Relaxed structures from a DFT study of As on Al's site at the As core of the 90° Shockley partial in AlAs (F-43m)

They can include metastable forms and reference structures, such as a clean host or a free molecule. Learned potentials proposed many of the starting structures, and made any amorphous part.

The defect in the dipole's cell (Al287As289), relaxed in r2SCAN:
576
Lattice="19.6482 -19.728 0.0167 22.0094 19.728 -0.0284 0 0 16.0645" pbc="T T T"
As 20.444 -16.86 0.018
Al 22.739 -16.031 0.02
As 22.636 -13.572 0.01
As 15.709 -13.536 0.01
Al 18.03 -12.724 0.011
As 10.993 -10.274 0.02
As 17.984 -10.261 0.006
Al 29.494 -6.281 0.008
Al 8.606 -6.143 0.02
As 8.513 -3.684 0.022
As 36.222 -3.714 0.042
Al 3.812 -2.876 0.017
Al 1.118 0.412 0.025
Al 7.931 0.398 0.048
Al 30.709 3.538 0.028
Al 23.545 3.703 -0.011
Al 16.695 3.778 -0.004
As 30.69 6.048 0.036
As 16.757 6.218 0.003
As 23.645 6.164 -0.006
Al 19.055 7.02 -0.004
Al 25.983 6.961 0.004
Al 33.009 6.963 0
As 12.153 9.439 -0.012
As 26.006 9.43 0
As 19.063 9.472 0.005
Al 28.335 10.249 0.012
Al 14.444 10.268 0.029
Al 21.367 10.288 -0.004
As 21.318 12.747 -0.003
As 28.3 12.72 -0.003
Al 16.686 13.552 0.018
Al 23.629 13.56 -0.007
As 23.51 16.019 -0.015
Al 18.855 16.854 -0.003
As 3.453 -0.427 0.083
As 14.399 12.722 0.079
Al 31.732 -2.928 0.178
Al 13.971 0.627 0.248
As 31.376 -0.476 0.354
Al 11.65 0.615 1.356
As 12.251 -3.586 1.858
As 28.819 -0.615 1.923
As 34.923 -0.388 1.939
Al 24.377 0.409 1.927
As 10.976 2.938 1.923
As 16.997 -16.833 2.027
Al 19.308 -16.016 2.03
As 19.186 -13.558 2.021
As 26.074 -13.529 1.992
Al 14.531 -12.723 2.025
Al 21.494 -12.743 2.018
As 14.495 -10.252 2.015
As 21.445 -10.286 2.011
As 28.342 -10.269 1.993
Al 23.749 -9.465 2.01
Al 30.656 -9.496 2.009
Al 9.829 -9.42 2.034
Al 16.827 -9.434 2.017
As 30.637 -7.064 2.016
As 16.854 -6.967 2.017
As 23.757 -7.014 2.004
As 9.838 -6.924 2.023
Al 19.19 -6.155 2.01
Al 26.065 -6.222 2.001
Al 12.184 -6.074 1.953
As 26.119 -3.776 1.991
As 5.03 -3.686 2.032
As 19.317 -3.693 2.011
Al 28.421 -3.011 1.992
Al 21.658 -2.86 1.996
Al 14.69 -2.821 1.979
As 15.271 -0.425 2.046
As 22.015 -0.411 1.978
Al 17.541 0.419 2.017
Al 39.352 0.443 1.993
As 4.237 2.862 2.007
As 17.774 2.879 1.999
As 24.72 2.86 1.981
Al 27.11 3.628 1.992
Al 20.081 3.714 2
Al 34.364 3.686 2.02
Al 6.495 3.752 1.967
Al 13.238 3.812 1.964
As 27.163 6.108 2
As 13.301 6.244 2.001
As 20.182 6.173 2.002
As 34.214 6.15 2.005
Al 29.516 6.904 2.04
Al 8.718 7.022 1.955
Al 15.604 7.018 2.007
Al 22.496 6.998 2.001
As 29.526 9.404 2.015
As 15.605 9.462 2.024
As 22.523 9.46 2.004
Al 17.902 10.283 2.01
Al 24.844 10.276 2.004
As 17.853 12.738 2.015
As 24.809 12.743 2.003
Al 20.149 13.561 2.005
Al 27.131 13.575 2.006
As 20.029 16.02 1.996
Al 22.323 16.848 1.992
As 22.02 19.305 2
Al 32.895 -6.164 2.103
Al 35.07 -2.886 2.052
Al 7.352 -2.807 2.063
Al 4.654 0.417 2.067
As 32.04 2.764 2.057
As 32.797 -3.691 2.227
As 7.034 -0.356 2.19
As 32.533 0.283 2.339
As 11.797 -0.399 3.663
Al 11.19 -2.774 3.923
Al 27.782 0.33 3.922
Al 9.863 3.801 3.94
As 20.459 -16.856 4.039
Al 22.757 -16.031 4.037
As 22.64 -13.575 4.027
As 15.711 -13.543 4.033
Al 18.031 -12.728 4.03
Al 24.934 -12.747 4.016
As 10.994 -10.289 4.035
As 17.987 -10.268 4.022
As 24.884 -10.298 4.015
Al 20.306 -9.453 4.02
Al 27.186 -9.497 4.006
Al 13.317 -9.41 4.016
As 27.172 -7.064 4.012
As 20.332 -6.993 4.015
As 13.332 -6.918 3.992
Al 29.484 -6.324 4.026
Al 22.646 -6.166 4.012
Al 15.69 -6.129 4.023
Al 8.68 -6.028 4.032
As 29.451 -3.919 4.009
As 15.791 -3.659 4.027
As 22.761 -3.708 4.005
As 36.258 -3.718 4.032
As 8.711 -3.509 4.038
Al 3.796 -2.883 4.032
Al 18.175 -2.854 4.015
Al 25.082 -2.887 4
As 3.477 -0.427 4.042
As 25.42 -0.44 3.954
As 38.264 -0.407 4.006
Al 1.149 0.418 4.023
Al 14.085 0.404 3.999
Al 20.913 0.424 4.012
Al 35.949 0.461 3.994
As 28.278 2.769 4.005
As 14.331 2.872 3.953
As 21.215 2.878 4.003
As 35.53 2.896 4.045
As 7.573 3.006 4.001
Al 16.628 3.707 3.992
Al 23.557 3.7 3.988
Al 37.849 3.727 4.017
As 30.698 5.989 4.032
As 9.864 6.241 3.957
As 16.723 6.165 4.009
As 23.657 6.166 4.001
Al 33.006 6.944 4.018
Al 12.159 7.035 3.998
Al 19.029 6.99 4.006
Al 25.995 6.975 3.998
As 19.049 9.447 4.012
As 12.151 9.468 4.011
As 26.028 9.453 4.005
Al 14.452 10.267 4.025
Al 21.355 10.274 4.011
Al 28.362 10.289 4.01
As 21.31 12.734 4.011
As 28.361 12.783 4.006
Al 16.702 13.55 4.023
Al 23.62 13.552 4.008
As 23.499 16.012 4.003
Al 18.882 16.858 4.007
As 18.568 -0.41 4.062
Al 30.723 3.449 4.103
As 14.419 12.711 4.052
Al 31.612 -2.899 4.278
Al 8.052 0.608 4.275
As 31.011 -0.51 4.738
Al 10.389 0.627 5.354
As 28.797 -0.664 5.894
As 34.826 -0.456 5.938
As 10.98 2.952 5.926
Al 13.257 3.754 5.945
As 19.183 -13.563 6.041
As 26.072 -13.529 6.04
Al 14.526 -12.722 6.037
Al 21.492 -12.746 6.036
As 14.494 -10.252 6.022
As 21.443 -10.289 6.03
As 28.34 -10.276 6.015
Al 23.748 -9.466 6.02
Al 30.648 -9.494 6.038
Al 9.828 -9.423 6.037
Al 16.827 -9.441 6.028
As 30.636 -7.063 6.046
As 16.858 -6.977 6.02
As 23.755 -7.017 6.022
As 9.836 -6.927 6.037
Al 19.192 -6.162 6.022
Al 26.063 -6.229 6.02
Al 12.181 -6.082 6.019
As 26.111 -3.788 6.022
As 5.012 -3.714 6.031
As 19.319 -3.703 6.014
As 12.24 -3.59 6.016
Al 28.416 -3.063 6.014
Al 21.657 -2.868 6.013
Al 35.11 -2.916 6.038
Al 7.325 -2.828 6.03
As 22.016 -0.42 6.013
Al 24.346 0.423 5.973
Al 39.382 0.432 6.013
As 4.234 2.867 6.037
As 17.738 2.877 6.009
As 24.7 2.871 5.997
Al 20.066 3.704 6.005
Al 27.074 3.665 5.979
Al 6.5 3.754 6.032
As 27.151 6.135 6.005
As 13.296 6.197 5.992
As 20.171 6.166 6.014
As 34.212 6.161 6.029
Al 29.507 6.917 6.013
Al 8.72 7.012 5.977
Al 15.594 7.004 6.011
Al 22.492 6.987 6.008
As 22.517 9.45 6.016
As 29.522 9.413 6.014
As 15.599 9.452 6.03
Al 17.901 10.265 6.019
Al 24.84 10.263 6.012
As 17.86 12.717 6.019
As 24.8 12.728 6.014
Al 20.153 13.555 6.021
Al 27.122 13.555 6.008
As 20.038 16.015 6.016
Al 22.332 16.848 6.017
As 22.065 19.311 6.018
As 16.997 -16.845 6.058
Al 19.308 -16.022 6.051
Al 32.927 -6.257 6.09
As 32.882 -3.823 6.144
Al 14.649 -2.825 6.053
As 6.805 -0.418 6.135
As 14.994 -0.369 6.134
Al 4.514 0.408 6.091
Al 17.391 0.431 6.051
Al 34.309 3.697 6.061
As 31.997 2.794 6.162
Al 32.54 0.371 6.416
As 10.355 -0.392 7.693
Al 10.856 -2.815 7.945
Al 27.846 0.397 7.915
Al 35.944 0.387 7.925
Al 9.885 3.784 7.937
As 15.69 -13.558 8.049
As 22.644 -13.566 8.045
Al 18.015 -12.736 8.048
Al 24.929 -12.703 8.033
As 17.977 -10.272 8.041
As 24.897 -10.257 8.031
Al 20.299 -9.454 8.037
Al 27.206 -9.46 8.023
Al 13.321 -9.439 8.033
As 13.358 -6.963 8.009
As 20.326 -6.992 8.035
As 27.218 -7.011 8.028
Al 15.706 -6.158 8.031
Al 22.645 -6.167 8.03
Al 29.53 -6.228 8.049
Al 8.613 -6.134 8.046
As 29.588 -3.774 8.041
As 36.261 -3.78 8.031
As 15.834 -3.695 8.025
As 22.759 -3.704 8.028
Al 18.195 -2.872 8.026
Al 25.08 -2.874 8.018
As 18.554 -0.424 8.018
As 25.477 -0.426 7.96
As 38.264 -0.43 8.008
Al 20.885 0.427 8.003
As 28.24 2.835 7.991
As 7.644 2.881 8.019
As 21.198 2.879 8.015
As 14.359 3.034 8.009
Al 23.541 3.704 8.004
Al 37.816 3.708 8.037
Al 16.68 3.764 8.019
As 30.659 6.093 8.047
As 9.862 6.218 7.982
As 16.739 6.209 8.026
As 23.643 6.165 8.018
Al 12.166 6.993 8.003
Al 19.046 7.01 8.024
Al 25.982 6.967 8.017
Al 32.992 6.959 8.032
As 12.157 9.426 8.015
As 26.006 9.435 8.024
As 19.055 9.465 8.033
Al 14.454 10.239 8.048
Al 21.364 10.28 8.027
Al 28.337 10.251 8.024
As 21.316 12.74 8.032
As 28.306 12.726 8.021
Al 16.707 13.503 8.031
Al 23.629 13.555 8.027
As 23.515 16.015 8.026
Al 18.874 16.834 8.025
As 20.459 -16.859 8.061
Al 22.752 -16.026 8.057
As 10.988 -10.277 8.053
As 8.528 -3.668 8.051
Al 3.819 -2.879 8.055
As 3.472 -0.429 8.127
Al 1.137 0.413 8.084
Al 7.995 0.421 8.091
As 35.498 2.831 8.054
Al 30.643 3.606 8.084
As 14.417 12.681 8.085
Al 31.902 -3.021 8.223
Al 14.071 0.638 8.186
As 32.463 -0.624 8.73
Al 11.526 0.637 9.563
As 34.744 -0.607 9.826
As 12.243 -3.601 9.902
As 28.789 -0.489 9.945
As 26.072 -13.529 10.025
Al 21.492 -12.74 10.049
As 14.473 -10.285 10.047
As 21.45 -10.282 10.043
As 28.336 -10.282 10.026
Al 16.809 -9.455 10.049
Al 23.755 -9.453 10.04
Al 30.651 -9.529 10.036
As 30.636 -7.103 10.04
As 23.776 -6.998 10.035
Al 19.181 -6.166 10.043
Al 26.086 -6.193 10.03
Al 12.181 -6.089 9.989
As 19.305 -3.7 10.045
As 26.171 -3.733 10.02
Al 28.481 -2.95 10.028
Al 21.643 -2.865 10.029
Al 14.67 -2.846 10.011
As 21.977 -0.412 10.017
Al 17.497 0.432 10.035
Al 24.326 0.424 9.966
Al 39.311 0.424 10.038
As 4.247 2.861 10.042
As 17.756 2.886 10.03
As 24.69 2.871 10.014
As 10.971 2.976 9.966
Al 34.199 3.574 10.045
Al 20.075 3.714 10.028
Al 27.065 3.665 10.017
Al 6.501 3.756 10.006
Al 13.247 3.818 10.031
As 27.145 6.136 10.031
As 34.153 6.074 10.032
As 13.3 6.243 10.034
As 20.175 6.174 10.035
Al 8.716 7.011 9.991
Al 15.608 7.01 10.044
Al 22.496 6.994 10.032
As 29.515 9.434 10.042
As 22.521 9.457 10.038
Al 17.902 10.271 10.047
Al 24.845 10.272 10.036
As 24.811 12.739 10.037
Al 20.146 13.552 10.042
Al 27.135 13.571 10.037
As 20.024 16.01 10.04
Al 22.317 16.842 10.031
As 21.991 19.299 10.038
As 16.997 -16.847 10.061
Al 19.307 -16.019 10.063
As 19.183 -13.561 10.053
Al 14.481 -12.769 10.055
Al 9.825 -9.414 10.062
As 16.844 -6.982 10.051
As 9.833 -6.919 10.055
Al 32.923 -6.307 10.142
As 5.038 -3.688 10.068
Al 35.129 -3.036 10.059
Al 7.361 -2.805 10.095
As 15.177 -0.418 10.083
Al 4.673 0.417 10.101
As 31.763 2.768 10.137
Al 29.49 6.948 10.056
As 15.605 9.452 10.059
As 17.851 12.724 10.055
As 7.065 -0.349 10.214
As 32.874 -3.88 10.262
Al 31.027 0.4 10.412
As 11.811 -0.418 11.776
Al 27.681 0.39 11.918
Al 24.932 -12.747 12.049
As 24.882 -10.298 12.045
Al 20.299 -9.46 12.049
Al 27.183 -9.502 12.037
Al 13.315 -9.411 12.047
As 27.17 -7.066 12.038
As 20.33 -6.998 12.044
As 13.33 -6.92 12.029
Al 29.486 -6.354 12.043
Al 22.645 -6.168 12.039
As 29.468 -3.942 12.016
As 22.759 -3.708 12.031
Al 18.164 -2.854 12.047
Al 25.078 -2.886 12.021
Al 11.178 -2.803 11.972
As 25.37 -0.43 11.996
As 38.097 -0.419 11.995
Al 1.133 0.413 12.046
Al 20.875 0.428 12.044
Al 35.7 0.406 11.979
As 28.215 2.817 12.046
As 14.334 2.883 12.012
As 21.204 2.879 12.036
As 35.467 2.857 12.033
As 7.571 3.007 12.04
Al 16.635 3.712 12.043
Al 23.547 3.704 12.031
Al 37.808 3.697 12.024
Al 9.86 3.798 12.02
As 9.863 6.234 11.994
As 23.653 6.169 12.038
Al 12.16 7.021 12.042
Al 19.03 6.992 12.047
Al 25.991 6.978 12.045
Al 32.994 6.957 12.04
As 12.152 9.45 12.042
As 26.026 9.454 12.045
Al 21.355 10.272 12.048
As 28.359 12.783 12.043
Al 23.618 13.548 12.043
As 23.494 16.008 12.039
Al 18.856 16.855 12.04
As 20.463 -16.859 12.064
Al 22.759 -16.029 12.066
As 15.686 -13.569 12.057
As 22.638 -13.574 12.056
Al 18.012 -12.744 12.057
As 10.99 -10.279 12.063
As 17.978 -10.281 12.052
Al 15.686 -6.127 12.054
Al 8.678 -6.031 12.07
As 15.781 -3.653 12.061
As 36.247 -3.748 12.108
As 8.704 -3.511 12.078
Al 3.792 -2.887 12.065
As 3.459 -0.432 12.056
As 18.518 -0.404 12.087
Al 14.089 0.423 12.105
Al 30.62 3.626 12.121
As 30.651 6.106 12.087
As 16.723 6.169 12.052
As 19.046 9.45 12.055
Al 14.458 10.231 12.079
Al 28.358 10.291 12.052
As 14.427 12.665 12.126
As 21.306 12.732 12.05
Al 16.7 13.523 12.074
Al 31.679 -3.054 12.251
Al 8.047 0.61 12.32
As 31.138 -0.639 12.689
Al 10.356 0.613 13.449
As 28.855 -0.66 13.782
As 28.336 -10.283 14.045
As 16.859 -6.975 14.048
As 23.755 -7.014 14.049
Al 26.064 -6.228 14.046
As 26.117 -3.778 14.034
As 19.317 -3.7 14.042
Al 28.431 -3.081 14.015
Al 21.656 -2.867 14.041
As 22.001 -0.417 14.038
As 34.737 -0.447 14.045
Al 24.33 0.428 14.025
Al 39.303 0.421 14
As 10.993 2.938 13.984
As 24.691 2.875 14.044
Al 13.274 3.749 14.029
Al 20.07 3.704 14.045
As 13.297 6.195 14.037
As 34.21 6.176 14.047
Al 8.716 7.006 14.014
Al 22.493 6.987 14.048
As 24.799 12.725 14.049
Al 27.12 13.551 14.047
Al 22.317 16.852 14.045
As 22.012 19.312 14.024
As 16.987 -16.848 14.057
Al 19.302 -16.026 14.066
As 19.178 -13.566 14.066
As 26.067 -13.532 14.071
Al 14.528 -12.718 14.064
Al 21.488 -12.749 14.064
As 21.441 -10.29 14.059
As 14.495 -10.249 14.051
Al 23.746 -9.466 14.051
Al 30.646 -9.508 14.066
Al 9.829 -9.42 14.074
Al 16.828 -9.438 14.057
As 30.628 -7.08 14.071
As 9.836 -6.925 14.073
Al 32.911 -6.253 14.141
Al 19.193 -6.16 14.05
Al 12.181 -6.076 14.056
As 5.006 -3.719 14.064
As 12.24 -3.584 14.061
Al 35.07 -2.91 14.098
Al 7.314 -2.824 14.072
Al 14.65 -2.799 14.094
As 6.756 -0.422 14.144
Al 4.483 0.404 14.104
Al 17.369 0.43 14.104
As 31.974 2.848 14.097
As 4.226 2.865 14.066
As 17.75 2.876 14.051
Al 27.065 3.663 14.057
Al 34.297 3.717 14.056
Al 6.492 3.75 14.073
As 27.149 6.134 14.06
As 20.175 6.166 14.051
Al 29.495 6.942 14.097
Al 15.596 7.001 14.064
As 15.601 9.449 14.089
As 22.518 9.45 14.053
As 29.517 9.43 14.069
Al 17.899 10.273 14.067
Al 24.84 10.261 14.053
As 17.852 12.728 14.081
Al 20.145 13.564 14.057
As 20.02 16.026 14.052
As 32.842 -3.81 14.232
As 14.988 -0.35 14.225
Al 32.453 0.445 14.407
As 10.219 -0.416 15.726
As 13.362 -6.957 16.041
Al 25.088 -2.876 16.043
Al 10.828 -2.8 15.974
As 18.576 -0.423 16.048
As 25.529 -0.435 15.967
As 38.249 -0.409 16.042
Al 27.951 0.334 15.958
Al 20.896 0.426 16.039
Al 35.942 0.469 15.963
As 28.294 2.789 16.032
As 7.637 2.873 16.049
As 35.53 2.902 16.043
Al 37.851 3.732 16.046
Al 9.884 3.775 15.992
As 9.86 6.216 16.015
Al 12.163 7.002 16.044
Al 24.921 -12.714 16.066
As 24.883 -10.271 16.062
Al 27.191 -9.481 16.053
Al 13.327 -9.432 16.064
Al 20.304 -9.448 16.068
As 20.328 -6.986 16.064
As 27.185 -7.042 16.057
Al 22.647 -6.165 16.06
Al 15.71 -6.15 16.06
As 29.502 -3.857 16.056
As 15.84 -3.692 16.054
As 22.763 -3.702 16.051
Al 18.2 -2.867 16.058
As 21.206 2.878 16.053
As 14.414 3.022 16.05
